Mg7Bi (space group Fm-3m) | DFT-r2SCAN | free-carrier plasma frequency: 5.83 eV | rms electron group velocity at E_F: 8.79 ×10⁵ m/s | resistivity–mean free path product (ρλ): 13.5 ×10⁻¹⁶ Ω m²